Computed values

formula, case, theory, remark, result
a C dangling bond (backed by three Si) with added SH near the interface of Al2O3 on 4H-SiC(0001), "1.1 Å into the 4H-SiC from interface 2, the C face, (000-1), of 4H-SiC against Al2O3", HSE, "one site in one model; the site was built around H, so may be tight; a lower structure may be missing; the passivant doesn't stay bonded at the defect; the defect moves or rebonds away from this site; its depth differs with its charge; not checked against measurements", "dissociation energy into the defect plus a free SH radical (positive if bound), charge -1 conserved -1.20 eV; binding energy (positive if bound) relative to a free SH radical (Fermi level at the CBM of 4H-SiC) -0.99 eV"
"threefold-coordinated Si (three Si neighbours) with added SH, close to the interface of Si2N2O on Si(001)", distance from interface 2 into the Si: 1.0 Å, HISS, "one site in one model; the site was built around H, so may be tight; a lower structure may be missing; its depth differs with its charge; not checked against measurements", "dissociation energy into the defect plus a free SH radical (positive if bound), charge 0 conserved 1.60 eV; binding energy relative to the gas-phase SH radical (positive when bound), Fermi energy at the VBM of Si 1.52 eV; ΔEb (positive if bound) vs. free •SH, EF = (E_VBM + E_CBM)/2 of Si 1.60 eV; binding energy (positive if bound) relative to a free SH radical, Fermi level at the CBM of Si 1.45 eV"